Calculated properties

zinc-blende gallium antimonide (F-43m, cubic), Er<sub>Ga</sub>, charge state 0, optimized geometry with off-center Er, similar to an interstitial-vacancy complex; r2SCAN; Er off-site displacement Δr: 2.27 Å